DFT results

[DD-PBE0 on HSE06 geometries] beta-trisilicon tetranitride (P63/m, hexagonal), Si-site Ti complexed with a N vacancy, charge -2, spin 1/2, on the N site with 3 Si at a mean 1.74 Å, about Cs symmetry, nucleus: Si with 4 N at 1.68 to 1.75 Å, 3.29 Å from the atom with the most spin: spin density integrated over the atom's Voronoi cell = 0.005 electrons
[RPBE//r2SCAN+rVV10] hydroxylated α-quartz SiO2(0001) with 9.7 geminal silanols per nm², etch step (*O)Si(OH)3 + HCOOH(g) → *OH + Si(OCHO)(OH)3(g) (HCOOH breaking the last Si-O back bond; once the site has reacted with 1 H2O), lateral cell area of 1.44 nm² (remark: not checked against measurements): binding energy of the reactant on the surface before reaction (negative if bound) = -0.43 eV, E_rxn, isolated reactants to isolated products = 0.04 eV, energy of the adsorbed product state with respect to the separated reactants = 0.14 eV, reaction energy of the product desorption step = -0.10 eV
[optB88-vdW//rev-vdW-DF2] cyclo[CCHCH(O)CHCHCH]_ads → cyclo[CCCH(O)CHCHCH]_ads + H_ads at the ruthenium (10-15) surface (remark: the same calculation in rev-vdW-DF2 missed its lab check): energy barrier for the surface reaction from the adsorbed initial state = 0.35 eV
[RPBE-D3//r2SCAN+rVV10] MoF6 adsorbed at the fluorinated (10-10) face of wurtzite ZnO, 11.9 F per square nanometre, coverage 0.75 per nm², reacted: split into MoOF5 (with O from the surface, on Zn) and F (on Zn), 1 Mo-F bond opened (remark: not checked against measurements; the surface is metastable, as it has a lower form; other products may be lower): energy of reactive adsorption from the gas phase, negative for exothermic adsorption = -1.00 eV
[PBEsol on rescaled r2SCAN geometries] divanadium nitride (P-31m, trigonal), V_N–H complex, symmetry-distinct N site of lowest energy, H–V coordination number 6, vacancy creation included, H2 gas and elemental N as reservoirs (remark: not checked against measurements): heat of solution without zero-point correction = 2.90 eV, solution energy E_sol with r²SCAN ZPE = 2.95 eV
[r2SCAN] molybdenum (Im-3m, cubic): lattice parameter along the a axis = 3.156 Å; vs experiment: a = 3.14 Å (bcc, 298 K)
[r2SCAN] amorphous oxide with a metal composition of In:Ga:Zn = 10:1:1, In atom (bonded to 4 O; 3.67 Å from the defect) at an O vacancy holding one H (charge -1; as H on metal; the missing O was bonded to 4 In; nearest metals In at 1.7 Å, In at 1.9 Å, In at 2.2 Å, In at 3.1 Å and In at 3.7 Å) (remark: not checked against measurements; a learned potential made the glass; it may ionize in a larger cell; metals trap two of the electrons, and in HSE06 such forms are almost never as stable as charge +1; without the cell's charged background, about 0.2 eV higher per unit of positive charge; with the core hole its sign may differ): ΔE_B(In 1s, initial state) with respect to the pristine-film In average = 0.15 eV, initial-state ΔBE(In 1s) vs. the same atom without the defect = 0.10 eV
[ωB97M-V with measured sublimation enthalpies and rev-vdW-DF2's formation energy of the solid] the reaction Sc(N(CH3)2)3(g) + 3 Al(C2H5)3(g) → Al3Sc(s) + 3 CH3NCH2(g) + 9 C2H4(g) + 6 H2(g) (remark: this method missed its lab check): enthalpy change of the reaction at 298 K = 9.70 eV
[r2SCAN] low-density amorphous InGaZnO4 (5.24 g/cm³), O atom (bonded to 1 In, 1 Ga and 1 Zn; 2.89 Å from the defect) at an O vacancy holding two H (charge 0; as two H on metals; the missing O was bonded to 2 Ga and 2 Zn; nearest metals Ga at 1.8 Å, Zn at 2.1 Å, Ga at 2.7 Å, Zn at 2.7 Å and Zn at 3.6 Å) (remark: such values missed their lab check; a learned potential made the glass; includes a lasting rearrangement of the glass): ¹⁷O QCC (C_Q) = 3.36 MHz, electric field gradient asymmetry parameter = 0.38
[ωB97M-V//ωB97X-D3(BJ)] gaseous IrBr3⁻, doublet, anion of: iridium tribromide (remark: a ground state's spin is unsure): electronic energy of the quartet relative to the doublet = 0.06 eV
[r2SCAN] titanium(III) nitride (Fm-3m, cubic), constant hydrostatic P = 8 GPa, tension ∥ [111], other σ_ij relaxed, σ and ε referenced to the state under P alone: minimum phonon frequency over q-points commensurate with a small supercell at a tensile strain of 15% (excluding acoustic modes at Γ, imaginary given as negative) = 2.25 THz, minimum phonon frequency over q-points commensurate with a small supercell at a tensile strain of 17.5% (excluding acoustic modes at Γ, imaginary given as negative) = -0.33 THz
[PBEsol] hydroxylated (-111)-oriented monoclinic HfO2 surface with 2.3 × 10¹⁴ terminal and 2.3 × 10¹⁴ bridging OH per cm², band of the antisymmetric C-H stretch of CH3 bonded to Si (mixed with the antisymmetric C-H stretch of CH3 bonded to N; 5 modes per cell) at the reacting site after the step O-H* + SiMe2(NMe2)2 → O-SiMe2(NMe2)* + HNMe2, lateral cell size 1.3 nm² (remark: the product may have lower forms): average length of the stretching bonds = 1.105 Å
[r2SCAN+rVV10] single H adatom on the Pt(111) surface (remark: the program warned about an electronic state): nearest-neighbor Pt distance at the lowest-energy site = 1.85 Å, z_ad − z_top(clean) at the lowest-energy site = 0.89 Å, net Bader charge at the lowest-energy adsorption site = -0.06 e, adatom local spin magnetic moment, magnitude, by Hirshfeld analysis at the energetically most favourable site = 0.00 μ_B, hcp−fcc hollow-site energy difference = 0.076 eV
[ωB97M-V/SMD//B3LYP-D4 with 12 explicit outer waters] neutral complex [Ru(OH)3(H2O)3] in water, octahedral structure, 2S + 1 = 2: avg. total IAO charge on outer H₂O = -0.06 e
[PBEsol on rescaled r2SCAN geometries] molybdenum monophosphide (P-6m2, hexagonal), substrate-free layer, 0.8 nm thick, parallel to the (0001) plane, conduction along [1-100] at 300 K, ordered array of 5.5 fluorine adatoms per nm² on the upper face of 5 atomic layers ending in molybdenum on both sides (remark: not checked against measurements; for the clean film: functionals differ widely on its moments): fraction of the adsorbate-free film's ballistic conductance along the same lattice direction = 0.699
[r2SCAN] WSi2 (C11b), (112)[1-10] symmetric tilt GB, Cu on W site, segregation site: most open W, boundary area per solute atom = 0.82 nm² (remark: not checked against measurements): segregation energy E_seg (zero: solute substituting in bulk WSi2, negative: bound) = -0.42 eV
[ωB97X-D3(BJ)] gaseous RuCl2(CO)4, name: tetracarbonyldichlororuthenium: max. bond angle C-Ru-Cl = 177 deg, angle between two Ru–Cl bonds = 91 deg
[rev-vdW-DF2] reaction Hdmap* → dmap* + H* on Ni/Si-terminated NiSi(010) (axes b < a < c), Hdmap: 1-dimethylamino-2-propanol, dmap: 1-dimethylamino-2-propoxide (remark: this method missed its lab check): energy barrier for the surface reaction from the adsorbed initial state = 0.07 eV, saddle-point energy with respect to the gaseous reactant = -1.28 eV
[optB88-vdW//rev-vdW-DF2] BCl3/Co(0001) (remark: the same calculation in rev-vdW-DF2 missed its lab check): adsorption energy E_ads (negative = bound) = -1.23 eV, formation energy referenced to gas-phase HCl, BH3 and H2 = -3.65 eV
[HSE06] self-trapped holes (a peroxide at charge +2) in amorphous In-Ga oxide (In:Ga = 1:5), on atoms within a few Å of an O site at the top of the valence band, originally bonded to Ga at 1.86 Å, In at 2.03 Å, In at 2.13 Å (remark: a learned potential made the glass; not checked against measurements, and a related check on crystals missed; a single hole may be bound too weakly; one site in one model): (2+/+) double donor level below the conduction band = 1.55 eV, (+/0) donor level below the conduction band = 2.26 eV, (2+/+) double donor level above the valence band = 1.48 eV, (+/0) donor level above the valence band = 0.78 eV
[rev-vdW-DF2] reaction Zr(CH3NCH2)* → Zr* + CH3NCH2* on Si-terminated ZrSi2(021) (axes c < a < b) (remark: this method missed its lab check): energy barrier for the surface reaction from the adsorbed initial state = 1.11 eV
[r2SCAN + defect scattering theory] calcium disilicide (R-3m, rhombohedral), off-center substitutional Cl at the Si site, Wyckoff 6c site of Si, shortest interatomic distance 2.43 Å (to Si) (remark: not checked against measurements; may not be converged with the cell's size; it's magnetic in only some functionals; its electronic state is unsure): orientationally averaged specific residual resistivity (dilute limit) = 55.2 μΩ cm per at.%, a-axis residual resistivity per atomic percent in the dilute limit = 53.7 μΩ cm per at.%, c-axis residual resistivity per atomic percent in the dilute limit = 58.3 μΩ cm per at.%
[ωB97M-V/C-PCM//B3LYP-D4] Zn–O bond scission in Zn(OH)(H2O)2–OZn(OH)(H2O)2 by the HF2⁻ ion in water (cluster model of In-, Ga-, Zn- or Sn-based oxides like IGZO or ITO), alternative path (not the lowest found) with the incoming ligand adding to the metal first, 3 extra explicit waters, 1 M etchant (remark: this method missed its lab check; the metal has fewer neighbors than in many solids, so may react far more easily than its film; the metal may hold too few waters; ωB97M-V's barriers on metals are below measured ones; forms with a further bridge, which can be much lower, were left out): Gibbs free energy barrier at 25 °C (largest rise from the reactants or any preceding minimum) = 57.6 kJ mol⁻¹
[ωB97M-V/C-PCM//B3LYP-D4] NH3-assisted hydrolysis of the Si–C bond in Si(OH)3-CH3 (a low-k organosilicate cluster model) in aqueous solution, with 3 extra explicit water molecules and 1 M etchant, via an associative route (remark: this method missed its lab check): Gibbs free energy barrier at 25 °C (largest rise from the reactants or any preceding minimum) = 160.6 kJ mol⁻¹, log10 of the Eyring rate constant per bond (s⁻¹) at 25 °C and 1 M etchant = -15.3
[unimolecular rate theory on ωB97M-V//PBE0-D3(BJ)] gaseous Al(hfac)Cl2, 10 Pa in 100 Pa of N2, hfac: hexafluoroacetylacetonate (remark: this method missed its lab check on main-group rates; faster routes may be missing): log10 of the upper limit to the total single-step unimolecular decomposition rate in s⁻¹ at 100 °C = -35.6, log10 of the upper limit to the total single-step unimolecular decomposition rate in s⁻¹ at 200 °C = -23.8, log10 of the upper limit to the total single-step unimolecular decomposition rate in s⁻¹ at 300 °C = -16.0, log10 of the upper limit to the total single-step unimolecular decomposition rate in s⁻¹ at 400 °C = -10.6, temperature at which the upper bound on the total single-step unimolecular decomposition rate constant reaches 0.01 s⁻¹ = 660 °C
[PBEsol] Sr2TiO4 in the Ruddlesden-Popper structure, stress-free I4/mmm structure, axes of the undistorted Ruddlesden-Popper cell, a ≤ b: unit-cell edge length a = 3.872 Å, lattice parameter b = 3.872 Å, lattice parameter c = 12.498 Å, formula-unit volume = 93.69 Å^3
[r2SCAN with HSE06 band edges + a polaron self-interaction correction] tetragonal lead(II) titanate (P4mm, tetragonal), Pb-site As (remark: the host's gap is unsure; this method missed its lab check): (+/0) donor level above the valence band = 2.86 eV, (+/0) donor level below the conduction band = 0.20 eV
[scalar-relativistic r2SCAN] an isolated pair of neutral Sn and W atoms, lowest electronic state found, the interaction energy over the bare nuclei's repulsion (remark: not checked against measurements): screening function χ at an internuclear separation of 0.9 Å = 0.00753, screening function χ at an internuclear separation of 1 Å = 0.00529
[r2SCAN] extra O atom at an interstitial site in a stack of monoclinic HfO2(010) between Pt(111) electrodes, d = 1.9 Å from the electrode's outermost plane, interface 2, 9.4×10¹³ cm^-2 (remark: one site in one model; only its sign was checked against measurements): ΔΦ_e, positive for increasing effective work function = 0.20 eV
[B2GP-PLYP-D3(BJ)//ωB97X-D3(BJ)] the gas-phase dissociative electron attachment e⁻ + MeSH → SMe⁻ + H, parent molecule: methanethiol (remark: not checked against measurements): 0 K thermochemical limit for the reaction = 1.82 eV
[HSE06 (partly with r2SCAN force constants) + T-matrix and Boltzmann transport] zinc-blende aluminium arsenide, Al-site In, electrically neutral (remark: the same calculation in r2SCAN missed its lab check): lattice thermal conductivity at 300 K for a defect concentration of 1 × 10¹⁷ cm⁻³ = 99.6 W/(m K), phonon thermal conductivity at 300 K and a defect density of 1 × 10¹⁸ cm⁻³ = 95.8 W/(m K), lattice heat conductivity for 1 × 10¹⁹ defects per cubic centimeter at 300 K = 76.9 W/(m K), lattice thermal conductivity (LTC) with 1 × 10^20 defects/cm^3 at T = 300 K = 39.5 W/(m K), lattice thermal conductivity κ_L (300 K, 1e21 defects/cm³) = 14.7 W/(m K)
[harmonic transition-state theory on optB88-vdW//rev-vdW-DF2] the reaction AlH2(acac)* → AlH(acac)* + H* on Al/Ir-terminated IrAl(110), acac: acetylacetonate (remark: the same calculation in rev-vdW-DF2 missed its lab check on barriers; a bond is so stretched that an adsorbate may be little more than its pieces): log10 of the forward rate constant in s⁻¹ at 200 °C = 11.5, log10 of the forward rate constant in s⁻¹ at 300 °C = 11.8, log10 of the forward rate constant in s⁻¹ at 400 °C = 12.0, log10 of the reverse reaction rate per site in s⁻¹ at unit coverages and 300 °C = 9.7